HfNiGa [No. 189] was studied in SG4, where its density of states within about 0.2 eV of the Fermi level equals 0.325 states/eV per atom.